DFT results

Compound, Space group, Method, ΔHf [eV/atom]
SnScSbO6, P4_2nm, DFT-r2SCAN, -2.33
Ra-Ni-Cu compound Ra2Ni2Cu, P-3m1, DFT-r2SCAN, 0.07
Sr3Pt3As2 (strontium platinum arsenide), R-3m, DFT-HSE06, -1.00
Ba6PtHf5O18 (barium platinum hafnium oxide), R-3m, DFT-r2SCAN, -3.30
PbS2 (lead sulfide), C2/c, r2SCAN+rVV10, -0.36
LuHf3Be4Ge4 (lutetium hafnium beryllium germanide), P-6m2, DFT-PBEsol, -0.61
TiV4Al2C3 (titanium vanadium aluminum carbide), R-3m, DFT-r2SCAN, -0.67
Ga-Al compound GaAl4, R-3m, DFT-r2SCAN, 0.04